Crystal & Symmetry & System & measured & Theory & Remark & Surface energy [J/m²] \\
\hline
A-type Y2O3(0001) slab & - & slab thickness = 5.9 Å & Y2O3 (cubic, Ia-3): mean surface energy 1.66 J/m² (surface enthalpy) & DFT-r2SCAN & doubtful: it includes the strain energy of another functional's geometry & 0.91 \\
hexagonal CrN(11-20) slab & P-6m2 & slab thickness = 6.7 Å & - & DFT-PBE & - & 2.56 \\
orthorhombic Ta2O5(010) slab & Cmmm & slab thickness = 19.5 Å & - & DFT-PBE & - & 0.67 \\
chalcopyrite AgAlS2(110) slab & - & slab thickness = 6.0 Å & - & PBEsol+D3(BJ) & doubtful: it includes the strain energy of another functional's geometry & 0.79 \\
chalcopyrite CuInS2(110) slab & - & slab thickness = 7.8 Å & - & PET-OMat-S (machine-learned potential) & - & 0.40 \\
trigonal V2N3(10-10) slab & P-3m1 & slab thickness = 4.8 Å & - & DFT-PBEsol & - & 2.27 \\
In4GaAs2Sb3 & R3m & (11-20) surface, 4.5 Å film & - & PET-OMat-S (machine-learned potential) & - & 0.28 \\
rutile GeO2 & P42/mnm & (100) surface, 9.0 Å film & - & PBEsol+D3(BJ) & doubtful: it includes the strain energy of another functional's geometry & 1.43 \\
FeB-type TiSi(001) slab & - & slab thickness = 7.5 Å & - & DFT-PBE & - & 2.43 \\
rhombohedral In2PAs(11-20) slab & R-3m & slab thickness = 9.8 Å & - & DFT-PBEsol & - & 0.71 \\
w-BN(10-10) slab & P63mc & slab thickness = 13.3 Å & - & RPBE & doubtful: it includes the strain energy of another functional's geometry & 2.02 \\
monoclinic NbVO5(010) slab & Cm & slab thickness = 9.3 Å & - & PET-OMat-S+D3(BJ) (machine-learned potential) & - & 0.78 \\
cubic BAs(110) slab & - & slab thickness = 10.2 Å & - & DFT (LDA) & doubtful: it includes the strain energy of another functional's geometry & 1.83 \\
Sn2CGe & R3m & (11-20) surface, 5.8 Å film & - & PBE+D3(BJ) & doubtful: it includes the strain energy of another functional's geometry & 0.51 \\
orthorhombic ZrO2(010) slab & Pnma & slab thickness = 3.4 Å & ZrO2 (amorphous): mean surface energy 0.7 J/m² (surface enthalpy, derived from calorimetric data) & SevenNet-0 (machine-learned potential) & - & 0.77 \\
Au & I4/mmm & (100) surface, 5.1 Å film & Au (fcc, Fm-3m): mean surface energy 1.4 J/m² (solid surface tension) & MACE-MPA-0 (machine-learned potential) & - & 0.97 \\
monoclinic WAs2(100) slab & C2/m & slab thickness = 16.0 Å & - & DFT-r2SCAN & doubtful: it includes the strain energy of another functional's geometry & 1.22 \\
B1 CaSe(110) slab & - & slab thickness = 8.3 Å & - & PET-MAD-S 1.6 (machine-learned potential) & - & 0.87 \\
rhombohedral Zr2NC(11-20) slab & R-3m & slab thickness = 4.9 Å & - & MACE-MPA-0 (machine-learned potential) & - & 3.02 \\
monoclinic MgGeO3(100) slab & C2/m & slab thickness = 11.6 Å & - & DFT-PBEsol & doubtful: it includes the strain energy of another functional's geometry & 0.85 \\
Heusler TiFe2Sn & Fm-3m & (110) surface, 10.5 Å film & - & DFT-r2SCAN & doubtful & 2.39 \\
CoCuTe4 & P21/c & (001) surface, 6.3 Å film & - & DFT-PBEsol & - & 0.47 \\
rhombohedral Ca2NCl(11-20) slab & R-3m & slab thickness = 10.9 Å & - & PET-MAD-S 1.6 (machine-learned potential) & - & 1.05 \\
hexagonal MoN(10-10) slab & P63/mmc & slab thickness = 4.9 Å & - & r2SCAN+D3(BJ)-ATM & - & 2.34 \\
rhombohedral GaAlNP(11-20) slab & R3m & slab thickness = 3.5 Å & - & DFT-PBE & - & 0.39 \\
Cu3Au-type PtNi3(111) slab & - & slab thickness = 6.3 Å & - & DFT-r2SCAN & doubtful: it includes the strain energy of another functional's geometry & 1.84 \\
monoclinic Y2ScGaN4(010) slab & Cm & slab thickness = 4.9 Å & - & MACE-MPA-0 (machine-learned potential) & - & 2.04 \\
monoclinic ZrTiSi2(010) slab & P21/m & slab thickness = 3.7 Å & - & DFT-PBE & - & 1.84 \\
vacancy-ordered double perovskite Cs2TeI6(111) slab & - & slab thickness = 6.7 Å & - & DFT (LDA) & doubtful: it includes the strain energy of another functional's geometry & 0.10 \\
D023 ZrAl3(100) slab & I4/mmm & slab thickness = 10.0 Å & - & EAM (force field) & - & 1.03 \\
NaCl-type RbBr(110) slab & - & slab thickness = 9.7 Å & - & PBE+D3 & doubtful: it includes the strain energy of another functional's geometry & 0.39 \\
monoclinic Pd2GeSi(100) slab & P21 & slab thickness = 4.9 Å & - & DFT-PBEsol & - & 0.76 \\